Calculated properties

| Formula | Symmetry | Theory | Remark | Enthalpy of mixing ΔH$_{mix}$ with respect to pure Fm-3m cadmium and Fm-3m silver [meV/atom] |
|---|---|---|---|---|
| CdAg | P4/mmm | SCAN | doubtful: it includes the strain energy of another functional's geometry | -83.11 |
| Cd$_{7}$Ag | Fm-3m | vdW-DF-C09 | doubtful | -16.40 |